Computed values

crystal; space group; theory; formation energy from the elements [eV per atom]
hexagonal Pd6LaSi4; P-6m2; r2SCAN; -0.79
tetragonal SnCrMnO6; P4_2nm; r2SCAN+U; -1.90
orthorhombic Ga10CoLa3; Pmmm; r2SCAN; -0.61
ZrIrGa2; Cmcm; r2SCAN; -0.77
rhombohedral InAu4P10; R3m; r2SCAN; -0.14
orthorhombic Zn8Mg3La3; Immm; r2SCAN; -0.33
tetragonal Ag2PtNi; P4mm; r2SCAN; 0.04
triclinic C20H15N3O; P-1; r2SCAN+rVV10; -0.02
monoclinic Pt2Pd2Rh; C2/m; r2SCAN; -0.01
tetragonal Ni2TbP2; I4/mmm; r2SCAN; -1.11
rhombohedral TiPdS2; R-3m; r2SCAN; -1.05
C8H10N4NiO6; P21/c; r2SCAN+rVV10; -0.52